Calculated properties

According to WC, monoclinic Hf$_5$C$_4$N(110) (space group C2/m) (t$_{film}$ = 12.3 Å) has a D(E) averaged from about 0.2 eV below to about 0.2 eV above E$_F$ of 0.253 states/eV per atom.
According to DFT-PBEsol, tetragonal VCr$_7$(100) (space group I4/mmm) (t$_{film}$ = 4.0 Å) has a D(E) averaged from about 0.2 eV below to about 0.2 eV above E$_F$ of 1.295 states/eV per atom.
According to DFT-PBEsol, orthorhombic Ru$_5$AuGa$_6$(001) (space group Immm) (t$_{film}$ = 6.4 Å) (remark: doubtful) has a D(E) averaged from about 0.2 eV below to about 0.2 eV above E$_F$ of 0.949 states/eV per atom.
At the DFT-PBEsol level, monoclinic Ag$_2$GaAl$_6$ (space group C2/m) shows a D(E) averaged from about 0.2 eV below to about 0.2 eV above E$_F$ of 0.358 states/eV per atom.
According to vdW-DF2, NdRu2Ge2 (space group No. 139) has a D(E) averaged from about 0.2 eV below to about 0.2 eV above E$_F$ of 0.465 states/eV per atom.
According to DFT-PBEsol, tetragonal GdCu$_2$Si$_2$(100) (space group I4/mmm) (t$_{film}$ = 4.0 Å) (remark: doubtful) has a D(E) averaged from about 0.2 eV below to about 0.2 eV above E$_F$ of 0.491 states/eV per atom.
According to r²SCAN+SOC, tetragonal LaSc$_2$In$_3$(110) (space group P4/mmm) (t$_{film}$ = 10.2 Å) has a D(E) averaged from about 0.2 eV below to about 0.2 eV above E$_F$ of 0.717 states/eV per atom.
According to DFT-PBEsol, rhombohedral SrIrRh$_2$Ga$_4$(10$\bar{1}$0) (space group R$\bar{3}$m) (t$_{film}$ = 4.8 Å) has a D(E) averaged from about 0.2 eV below to about 0.2 eV above E$_F$ of 0.635 states/eV per atom.
At the r²SCAN+SOC level, monoclinic Ba$_3$Ag$_2$Sn$_2$(010) (space group C2/m) (t$_{film}$ = 12.4 Å) shows a D(E) averaged from about 0.2 eV below to about 0.2 eV above E$_F$ of 0.533 states/eV per atom.
According to SG4, tetragonal Pd$_7$In (space group I4/mmm) has a D(E) averaged from about 0.2 eV below to about 0.2 eV above E$_F$ of 1.315 states/eV per atom.
According to SOGGA, orthorhombic Au$_2$ZnAl$_2$ (space group Pmmn) has a D(E) averaged from about 0.2 eV below to about 0.2 eV above E$_F$ of 0.233 states/eV per atom.
According to r²SCAN+rVV10, hexagonal Pd$_6$Ge$_2$As(10$\bar{1}$0) (space group P$\bar{6}$2m) (t$_{film}$ = 11.9 Å) has a D(E) averaged from about 0.2 eV below to about 0.2 eV above E$_F$ of 0.273 states/eV per atom.
At the DFT-HSE06 level, tetragonal BaIrSnGe(100) (space group P4/nmm) (t$_{film}$ = 4.2 Å) (remark: doubtful) shows a D(E) averaged from about 0.2 eV below to about 0.2 eV above E$_F$ of 0.342 states/eV per atom.
According to HISS, monoclinic Ca$_2$Pt$_2$In(010) (space group C2/c) (t$_{film}$ = 5.6 Å) has a D(E) averaged from about 0.2 eV below to about 0.2 eV above E$_F$ of 0.364 states/eV per atom.
At the DFT (LDA) level, a 2D sheet of 1T-niobium ditelluride (4L) shows a D(E) averaged from about 0.2 eV below to about 0.2 eV above E$_F$ of 0.642 states/eV per atom.
According to DFT-r2SCAN, monoclinic Ti$_5$CrN$_6$(010) (space group C2/m) (t$_{film}$ = 8.9 Å) (remark: not the ground state) has a D(E) averaged from about 0.2 eV below to about 0.2 eV above E$_F$ of 0.349 states/eV per atom, a spin polarisation near the Fermi level of 0.85 % and a maximum local spin moment of 2.226 Bohr magnetons.
At the DFT-PBEsol level, tetragonal MnIr$_2$Co(100) (space group I$\bar{4}$m2) (t$_{film}$ = 3.6 Å) shows a D(E) averaged from about 0.2 eV below to about 0.2 eV above E$_F$ of 1.418 states/eV per atom, a spin polarisation near the Fermi level of -26.76 % and a maximum local spin moment of 3.691 Bohr magnetons.
At the OFR2 level, tetragonal BaZn$_2$AlGe (space group I4mm) shows a D(E) averaged from about 0.2 eV below to about 0.2 eV above E$_F$ of 0.327 states/eV per atom.
At the r²SCAN+SOC level, hexagonal La$_3$AuAl$_3$Si$_2$(10$\bar{1}$0) (space group P$\bar{6}$2m) (t$_{film}$ = 18.7 Å) shows a D(E) averaged from about 0.2 eV below to about 0.2 eV above E$_F$ of 0.453 states/eV per atom.
At the r²SCAN+SOC level, orthorhombic MoPd$_2$(100) (space group Cmcm) (t$_{film}$ = 16.4 Å) shows a D(E) averaged from about 0.2 eV below to about 0.2 eV above E$_F$ of 0.810 states/eV per atom.
According to r²SCAN+SOC, trigonal Hf$_2$Zr$_3$N$_4$(10$\bar{1}$0) (space group P$\bar{3}$m1) (t$_{film}$ = 8.3 Å) has a D(E) averaged from about 0.2 eV below to about 0.2 eV above E$_F$ of 0.512 states/eV per atom.
According to DFT-HSE06, a (101) film of MgZr2Au3 (about 12 Å thick ({301} on the underlying tetragonal axes), with Hg for the outermost Au) has a D(E) averaged from about 0.2 eV below to about 0.2 eV above E$_F$ of 0.624 states/eV per atom.
According to DFT-HSE06, monoclinic Fe$_2$Pd$_3$Ni(100) (space group C2/m) (t$_{film}$ = 15.8 Å) has a D(E) averaged from about 0.2 eV below to about 0.2 eV above E$_F$ of 0.306 states/eV per atom, a spin polarisation near the Fermi level of -34.73 % and a maximum local spin moment of 3.613 Bohr magnetons.
According to DFT-PBEsol, tetragonal HfZrBi(110) (space group I4mm) (t$_{film}$ = 13.2 Å) has a D(E) averaged from about 0.2 eV below to about 0.2 eV above E$_F$ of 1.089 states/eV per atom.